Task: estimate the r2SCAN result for Ir3Se8 [R-3, #148].
Answer: PDOS(EF) of iridium 5d orbitals per eV per atom of Ir 0.48 and PDOS(EF) of selenium 4p orbitals per eV per atom of Se 0.29

Q: What does r²SCAN+rVV10 give for Ca8As5S [I-4, #82]?
A: The B0 is 50 GPa.

Task: estimate the r2SCAN result for Ta2NbIr3 [Imma, #74].
Answer: E_form -0.64 eV per atom

Q: What does r2SCAN give for Sr6Bi2O11 [P1]?
A: The hole mass 8° off the a-axis is 2.5 m₀ and the hole effective mass at 10° from the normal to the ac plane is 4.4 m₀.